Compound & Space group & Case & Method & Result \\
\hline
monoclinic C$_{4}$S$_{6}$ & P2$_{1}$/c & at 3 GPa & r²SCAN+D4 & atomic volume 16.3 Å³ per atom \\
tetragonal Nb$_{8}$V intermetallic & I4/mmm & - & optB88-vdW & mean density of states in a window of roughly ±0.2 eV centred on E$_{F}$ 1.490 states/eV per atom \\
tetragonal zirconium molybdenum silicide ZrMoSi & I4/mmm & - & r2SCAN meta-GGA & atomic volume 17.2 Å³ per atom \\
α-carbon monoxide & - & at 1 GPa & HSE06+D3 & theoretical min. direct gap 7.724 eV \\